the calcium cadmium aluminum oxide CaCdAl8O14 (#5) was studied in mBEEF, where its CBM effective mass equals 0.51 m0.